First-principles data

Within r2SCAN+rVV10, the reaction Hf(NMe2)4 → HfC8H24N4(H)* (in which the surface's O-H bond parts, with what it took from the surface in brackets; Hf(NMe2)4 = tetrakis(dimethylamido)hafnium) at a full inhibitor layer of trimethoxy(phenyl)silane (bound by SiPh(OMe)3 + H* → SiC8H11O2* + CH4O; 2.5 per nm²) on amorphous HfO₂ with 6.7 OH/nm² (slab cell with a surface area of 1.19 nm²) (remark: a surface atom is drawn up, over an unknown barrier; an unconfirmed saddle; one patch of a glass that a learned potential made) is found to have a Bader net atomic charge of the reacting O at the saddle point of -1.44 e, a Bader net atomic charge of the reacting H at the saddle point of 0.56 e and a Bader net atomic charge of the reacting N at the saddle point of -1.21 e.
anatase-type TiO₂ doped with 2 Ti-site V and 2 O-site N per 8 formula units (lowest-energy configuration found, relaxed to zero stress, space group P21, parent anatase axes with a ≤ b, single domain at 0 K and constant strain) was studied in PBEsol (remark: the same calculation in r2SCAN+rVV10 missed its lab check; the cell is polar, so this may be a frozen ferroelectric's response), where its average static dielectric constant equals 43.6, its ε_a(0) equals 49.6, its ε_b(0) equals 49.6 and its zero-frequency relative permittivity for E ∥ c equals 31.5.
Within r2SCAN + defect scattering theory, Cu_Ru in AlRu (Pm-3m, #221) (remark: not checked against measurements) is found to have a dilute-limit defect resistivity per at.% of 3.56 μΩ cm per at.%.
the gas-phase ion-pair formation e⁻ + Nb(NMe2)3 → Nb(NMe2)2⁺ + NMe2⁻ + e⁻ was studied in ωB97M-V//ωB97X-D3(BJ) (remark: not checked against measurements), where its thermodynamic energy threshold E_thr at 0 K equals 8.55 eV.